Calculated properties

We ran DFT (PBE) on cubic dicobalt phosphide (Co2P) (space group Fm-3m, #225) and found that its energy of formation is -0.6 eV/atom. As measured, Co2P (Pnma) has a formation enthalpy of -196 kJ/mol, or -0.677 eV/atom (298 K).

We ran r2SCAN meta-GGA on monoclinic Zn2(NH2)N (space group C2, #5) and found that its energy of formation is -0.1 eV/atom.